Simulation summary

Calculations on a (101̄0) slab of rhombohedral AuRb₂Cl (R3̄m, no. 166) (8.1-Å-thick slab) with r²SCAN+D3(BJ) yield a surface energy γ of 0.35 J/m2.
Calculations on a neutral strontium antisite on the lanthanum site in orthorhombic Ti₂LaSrO₆ (Pmn2₁, no. 31) (pure-element reservoirs, 40-atom supercell) with DFT (PBEsol) yield an E_f of 0.30 eV.
With optB86b-vdW, we obtain for a (101) slab of tetragonal Co₂LaAs₂ (I4/mmm, no. 139) (7.5-Å-thick slab) (remark: doubtful: it includes the strain energy of another functional's geometry) a surface energy γ of 1.22 J/m2.
With r2SCAN meta-GGA, we obtain for a (112̄0) slab of trigonal TiCdTeO₆ (P312, no. 149) (5.2-Å-thick slab) a surface energy γ of 1.16 J/m2.
With HSE06 hybrid DFT, we obtain for indium on the cobalt site in Co-åkermanite (CoCa₂Si₂O₇) (on 1 of 4 sublattice sites) a calculated largest spacing between adjacent energy levels near the Fermi level of 2.393 eV, a calculated energy of the lowest unoccupied state relative to the highest occupied state of 1.008 eV, a total magnetic moment per cell of 10 Bohr magnetons and a maximum local spin moment of 2.604 Bohr magnetons.
Calculations on orthorhombic ZnSr₂Sb₂ (Cmc2₁, no. 36) with HSE06 hybrid DFT yield a calculated VBM–CBM gap of 0.94 eV.
With HSE12, we obtain for Ca substituting for Y (14-fold site) in Y6AuAg5 (P2/m) (1 in 12) a DOS near EF (about ±0.4 eV) of 0.513 states/eV per atom.
Calculations on alpha-ruthenium tetraphosphide (P2₁/c, no. 14) with evGW0@PBEsol yield a calculated minimum direct band gap of 1.296 eV. As measured, it has a band gap of 0.38 eV (r, CdP4 type, powder, 300 to 500 K, thermal gap, twice the resistivity activation energy, resistivity vs temperature).
With r2SCAN meta-GGA, we obtain for monoclinic CuMg₃S₂Te₂ (C2, no. 5) a DOS near EF (about ±0.4 eV) of 0.431 states/eV per atom.
With r2SCAN meta-GGA, we obtain for Ni6Ga2N (Fm-3m) a DOS near EF (about ±0.4 eV) of 0.601 states/eV per atom.
Calculations on a neutral magnesium vacancy (11-fold site) in monoclinic Sn₂Mg₅ (C2/c, no. 15) (28-atom supercell) with r2SCAN meta-GGA yield a mean radial shift ⟨Δr⟩ of the defect's first neighbours (negative if inward) of -0.030 angstrom and a largest displacement magnitude among host-lattice atoms of 0.137 angstrom.
With r2SCAN meta-GGA, we obtain for rhombohedral Zn₄CuAu₂ (R3̄m, no. 166) an a-axis lattice constant of 4.315 angstrom and a c-axis lattice parameter of 20.52 angstrom.